Calculated properties

Formula & Space group & Case & Functional & Remark & Result \\
\hline
Ni6CoHf2(0 0 1) surface & C2/m, monoclinic & d_slab = 5.9 Å & DFT (r2SCAN) & - & density of states within about 0.2 eV of the Fermi level 0.980 states/eV per atom; spin polarisation near the Fermi level -47.38 %; largest spin moment on one atom 1.515 μB \\
GaCuV2(0 1 0) surface & P21/m, monoclinic & d_slab = 9.4 Å & DFT (r2SCAN) & - & density of states within about 0.2 eV of the Fermi level 0.669 states/eV per atom \\
MoIr & P4/mmm & (110) surface, 3.9 Å film & DFT-LDA & doubtful & density of states within about 0.2 eV of the Fermi level 1.038 states/eV per atom \\
Al4Cu2Ni3Pt(11-20) surface & P3m1, trigonal & d_slab = 8.0 Å & HISS & - & density of states within about 0.2 eV of the Fermi level 0.343 states/eV per atom \\
CoNb(0 1 0) surface & Pnma, orthorhombic & d_slab = 7.9 Å & mBEEF & - & density of states within about 0.2 eV of the Fermi level 0.991 states/eV per atom \\
TaHf3Se8 & P2/m, monoclinic & two-dimensional crystal, layer number N = 1 & rVV10 & - & density of states within about 0.2 eV of the Fermi level 0.318 states/eV per atom \\
ScMo5 & C2/m & (100) surface, 4.8 Å film & DFT (r2SCAN) & - & density of states within about 0.2 eV of the Fermi level 0.964 states/eV per atom \\
VMo3Se7Te & Cm, monoclinic & two-dimensional crystal, layer count 2 & rVV10 & - & density of states within about 0.2 eV of the Fermi level 0.522 states/eV per atom \\
Ru3TaGe2(1 0 1) surface & P4/mmm, tetragonal & d_slab = 11.4 Å & WC & - & density of states within about 0.2 eV of the Fermi level 0.533 states/eV per atom \\
Bi2In3Ba2 & - & film with its surfaces parallel to the (100) planes, ~12 Å thick, indexed on the ordered crystal's axes, outermost Bi replaced by Sb & BEEF-vdW & - & density of states within about 0.2 eV of the Fermi level 0.491 states/eV per atom \\
WCr5 & C2/m & (110) surface, 11.0 Å film & DFT (r2SCAN) & - & density of states within about 0.2 eV of the Fermi level 0.881 states/eV per atom \\
Au2SnSb & R-3m & (11-20) surface, 6.1 Å film & r²SCAN+SOC & - & density of states within about 0.2 eV of the Fermi level 0.495 states/eV per atom \\
Cu3Pt & P63/mmc, hexagonal & - & BLYP & - & density of states within about 0.2 eV of the Fermi level 0.334 states/eV per atom \\
Ca3Mg2Al7 & C2/m & (100) surface, 13.8 Å film & DFT (PBEsol) & - & density of states within about 0.2 eV of the Fermi level 0.448 states/eV per atom \\
In4Ag(1 1 0) surface & I4/m, tetragonal & d_slab = 4.9 Å & optB88-vdW & doubtful: the k-mesh, or the interpolation on it, may be too coarse & density of states within about 0.2 eV of the Fermi level 0.307 states/eV per atom \\
InV2(1 0 0) surface & I4/mmm, tetragonal & d_slab = 6.3 Å & DFT (PBEsol) & - & density of states within about 0.2 eV of the Fermi level 1.424 states/eV per atom \\
InAuMgCa & C2/m, monoclinic & - & PBEsol+D3(BJ) & - & density of states within about 0.2 eV of the Fermi level 0.444 states/eV per atom \\
Zr3N2 & R3m & (11-20) surface, 8.0 Å film & HISS & - & density of states within about 0.2 eV of the Fermi level 0.405 states/eV per atom \\
Rh2SmGe2 & I4/mmm, tetragonal & - & DFT (r2SCAN) & - & density of states within about 0.2 eV of the Fermi level 1.129 states/eV per atom; spin polarisation near the Fermi level 70.86 %; largest spin moment on one atom 5.326 μB \\
HfMo2Ga2 & P4/mbm & (100) surface, 10.3 Å film & vdW-DF3-opt1 & - & density of states within about 0.2 eV of the Fermi level 0.735 states/eV per atom \\
Mo2V2C3 & C2/m, monoclinic & - & DFT (PBEsol) & - & density of states within about 0.2 eV of the Fermi level 0.503 states/eV per atom \\
Zr2Rh2In & P4/mbm & - & r²SCAN+D3(BJ)-ATM+SOC & - & density of states within about 0.2 eV of the Fermi level 0.599 states/eV per atom \\
TaVC2(1 0 0) surface & C2/m, monoclinic & d_slab = 19.4 Å & DFT (r2SCAN) & - & density of states within about 0.2 eV of the Fermi level 0.403 states/eV per atom \\
CoGaGe & - & (110) film, about 10 Å thick (on the ordered crystal's own axes), with Mn for the outermost Co & DFT-LDA & - & density of states within about 0.2 eV of the Fermi level 0.635 states/eV per atom; spin polarisation near the Fermi level -1.26 %; largest spin moment on one atom 2.840 μB \\
PdCoSi(1 0 0) surface & P4/nmm, tetragonal & d_slab = 10.5 Å & BEEF-vdW & - & density of states within about 0.2 eV of the Fermi level 0.794 states/eV per atom; spin polarisation near the Fermi level -33.56 %; largest spin moment on one atom 0.991 μB \\
Zr3Pd2In & P4/mmm & (110) surface, 8.9 Å film & r²SCAN+rVV10 & - & density of states within about 0.2 eV of the Fermi level 0.997 states/eV per atom \\
Ti5Nb & Amm2 & (010) surface, 9.8 Å film & vdW-DF2 & - & density of states within about 0.2 eV of the Fermi level 1.517 states/eV per atom \\
Al2NiPd6 & Fmmm, orthorhombic & - & DFT (r2SCAN) & - & density of states within about 0.2 eV of the Fermi level 0.555 states/eV per atom \\
MoRu3Al2 & P4/mmm & - & HSEsol & - & density of states within about 0.2 eV of the Fermi level 0.428 states/eV per atom \\
ZrCoGe & P4/nmm & (100) surface, 5.7 Å film & WC & - & density of states within about 0.2 eV of the Fermi level 0.722 states/eV per atom \\
AlZn3Sc2(10-10) surface & P63/mmc, hexagonal & d_slab = 4.5 Å & hybrid DFT (HSE06) & - & density of states within about 0.2 eV of the Fermi level 0.749 states/eV per atom \\
TaMgN2(1 0 1) surface & I41/amd, tetragonal & d_slab = 7.7 Å & MS-B86bl & - & density of states within about 0.2 eV of the Fermi level 0.149 states/eV per atom \\